[optB88-vdW//rev-vdW-DF2] CH3N(CH)CH adsorbed on Ni(111) (remark: the same calculation in rev-vdW-DF2 missed its lab check): formation energy w.r.t. CH4(g) + NH3(g) + H2(g) = 3.42 eV
[r2SCAN+rVV10//rev-vdW-DF2] CH2C on the Mo/Si-terminated (110) surface of tetragonal MoSi2 (remark: the same calculation in rev-vdW-DF2 missed its lab check): formation energy referenced to gas-phase CH4 and H2 = 1.71 eV
[r2SCAN+rVV10//rev-vdW-DF2] SiOCH3 adsorbed on Si-terminated TaSi2(10-12) (remark: the same calculation in rev-vdW-DF2 missed its lab check): formation energy (gas-phase reference states: CH4, H2O, SiH4, H2) = -0.32 eV
[r2SCAN+rVV10//rev-vdW-DF2] CH3N(C)CH2 adsorbed on the Ru (0001) facet (remark: the same calculation in rev-vdW-DF2 missed its lab check): formation energy w.r.t. CH4(g) + NH3(g) + H2(g) = 2.76 eV
[DD-PBE0] O-site vacancy in amorphous quaternary In–Ga–Zn–O, In:Ga:Zn = 2:1:3, site-averaged, EF at the CBM, relative to ½O2 (remark: a learned potential made the glass; not checked against measurements): ΔEf (charge +2) = 3.56 eV
[optB88-vdW//rev-vdW-DF2] adsorbed CHCHCH on Al/Ir-terminated IrAl(110) (remark: the same calculation in rev-vdW-DF2 missed its lab check): formation energy referenced to gas-phase CH4 and H2 = 3.02 eV
[r2SCAN] interstitial H atom in the vicinity of the a-HfO2/a-In3GaZn2O8 interface, 3.0 Å inside a-In3GaZn2O8 from interface 1, coordinated by 1 O (q = +1) or by 1 Hf and 1 Zn (q = -1), EF = EV of a-In3GaZn2O8, H2 molecule reference (remark: one site in one model; not checked against measurements): ΔEf, charge state +1 = -1.97 eV, ΔEf, charge state 0 = 2.21 eV
[r2SCAN+rVV10//rev-vdW-DF2] SiH2CH2CHCH2 adsorbed on Si-terminated MnP-type RhSi(011) (axes b < a < c) (remark: the same calculation in rev-vdW-DF2 missed its lab check): formation energy w.r.t. CH4(g) + SiH4(g) + H2(g) = 1.26 eV
[HISS] O-site N dopant in amorphous InGaZnO (In/Ga/Zn = 2/1/1), O site whose first shell was In at 2.10, 2.17, 2.19 and 2.38 Å, electron chemical potential at the CBM, atomic chemical potentials set by ½N2 and ½O2 (remark: a learned potential made the glass; not checked against measurements, and a related check on crystals missed; a single hole may be bound too weakly; one site in one model): ΔEf (charge 0) = 4.81 eV
[r2SCAN+rVV10//rev-vdW-DF2] TiI adspecies on the Al termination of Al3Ti(110) (remark: the same calculation in rev-vdW-DF2 missed its lab check): energy of formation from Ti(s), HI(g) and H2(g) = -1.94 eV
[rev-vdW-DF2] NiCp adsorbed on Al/Ni-terminated NiAl(110) precovered with 2.4 Ni(Cp) per nm², surface cell area 1.64 nm² (remark: this method missed its lab check on clean surfaces): energy of formation from Ni(s), CH4(g) and H2(g) = 5.67 eV
[HISS] F_O in amorphous Ga-Zn oxide (Ga:Zn = 1:1), relative to half a molecule each of F2 and O2, electron chemical potential at the CBM, O site with original nearest neighbours Ga at 1.92, 1.96 Å and Zn at 2.00, 2.21 Å (remark: a learned potential made the glass; not checked against measurements; one site in one model; the ion has left its site, so it's more like an interstitial near a neutral vacancy): ΔEf (charge -1) = 0.56 eV
[HSE06] F on O's site in amorphous InGaZnO4 (cooled at 3 K/ps), at an O site originally bonded to Ga at 1.87 Å, Zn at 2.06 Å, In at 2.12 Å, Fermi level at the conduction band minimum, against ½F2 and ½O2 (remark: a learned potential made the glass; not checked against measurements; one site in one model): ΔEf (charge -1) = 0.43 eV
[r2SCAN+rVV10//rev-vdW-DF2] Ti(CH3CH(CH3)O)3(NH2) adsorbed on N/Ti-terminated TiN(100) (remark: the same calculation in rev-vdW-DF2 missed its lab check): reaction energy of formation from solid titanium and the gases CH4, H2O, NH3 and H2 = -1.19 eV
[rev-vdW-DF2] adsorbed SiH2CH2CHCH2 on Co/Si-terminated CoSi(100) (remark: this method missed its lab check): formation energy w.r.t. CH4(g) + SiH4(g) + H2(g) = 0.55 eV
[optB88-vdW//rev-vdW-DF2] cyclo-CCHCH(O)CHCHCH adsorbed on Ir(211) (remark: the same calculation in rev-vdW-DF2 missed its lab check): formation energy w.r.t. H2O(g) + CH4(g) + H2(g) = 5.68 eV
[r2SCAN] an interstitial N2 molecule in amorphous In-Ga-Zn oxide (In:Ga:Zn = 3:2:1), at a site beside a void where it rests at charge 0 as an N2 molecule, with N bonded to no metal, and N bonded to no metal, Fermi level at the conduction band minimum, against N2 gas (remark: a learned potential made the glass; not checked against measurements; without dispersion; one site in one model): ΔEf (charge 0) = 0.31 eV
[rev-vdW-DF2] SiH2CH2CHCH2 adsorbed on Ni-terminated δ-Ni2Si(100) (axes b < a < c) (remark: this method missed its lab check): formation energy w.r.t. CH4(g) + SiH4(g) + H2(g) = 0.27 eV
[rev-vdW-DF2] CH3NH adspecies on the Al termination of Al3Ta(110) (remark: this method missed its lab check): formation energy w.r.t. CH4(g) + NH3(g) + H2(g) = -0.31 eV
[optB88-vdW//rev-vdW-DF2] adsorbed CH3NHC on Al/Co-terminated CoAl(110) (remark: the same calculation in rev-vdW-DF2 missed its lab check): formation energy w.r.t. CH4(g) + NH3(g) + H2(g) = 1.35 eV
[HISS] interstitial H near the interface of HfO2 on In-terminated InP(001), 1.5 Å into the InP from interface 2, the lower cation-terminated (001) face of InP against HfO2, bonded to 1 P at charge +1, bonded to 1 P at charge -1, Fermi level at the VBM of InP, against H2 molecules (remark: one site in one model; not checked against measurements): ΔEf, charge state +1 = -1.38 eV, ΔEf, charge state -1 = 2.47 eV
[HSE06 (relaxed in HSE06)] F on O's site in amorphous In-Ga-Zn oxide (In:Ga:Zn = 5:1:6), at an O site originally bonded to Zn at 1.99 Å, In at 2.05 Å, Zn at 2.12 Å, In at 2.31 Å, Fermi level at the conduction band minimum, against ½F2 and ½O2 (remark: a learned potential made the glass; not checked against measurements; one site in one model): ΔEf (charge +1) = -1.38 eV
[HISS] interstitial O in amorphous In-Ga oxide (In:Ga = 2:1), at a site where it rests at charge 0 as a peroxide ion, with O bonded to Ga at 1.98 Å, In at 2.30 Å, In at 2.32 Å, and O bonded to Ga at 2.13 Å, In at 2.13 Å, Fermi level at the conduction band minimum, against ½O2 (remark: a learned potential made the glass; not checked against measurements, and a related check on crystals missed; one site in one model): ΔEf (charge 0) = 1.15 eV, ΔEf (charge -2) = -1.78 eV
[DD-PBE0] F_O in amorphous In-Ga oxide (In:Ga = 1:2), O site with nearest neighbors before doping at 1.93, 1.95, 1.97 Å (Ga) and 2.15 Å (In), EC − EF = 0, energies referred to ½F2 and ½O2 (remark: a learned potential made the glass; not checked against measurements; one site in one model; may include the glass's own relaxation): ΔEf (charge +1) = -0.34 eV